PET-OMat-S (machine-learned potential) predicts that ZnGeN<sub>2</sub> (zinc germanium nitride) (P3m1, #156) has a ΔE relative to the Pna21 configuration of 184.5 meV atom⁻¹.